Simulation summary

chalcopyrite-type ZGP (+1.12% shear strain between [100] and [001]) was studied in HSE06, where its theoretical smallest direct gap equals 2.043 eV. In experiments on unstrained ZnGeP2 (chalcopyrite, I-42d), the smallest direct gap is 2.37 eV (298 K).

Within LDA, cubic CaLaAg2 in Fm-3m, no. 225 is found to have an energy of formation of -0.3 eV/atom.

monoclinic ScAgSe2 in C2/m, no. 12 (on the lattice of ScAgS2) was studied in HSE06, where its theoretical smallest direct gap equals 1.879 eV.

InGa4PAs4 in R3m was studied in r²SCAN, where its energy of formation equals -0.4 eV/atom.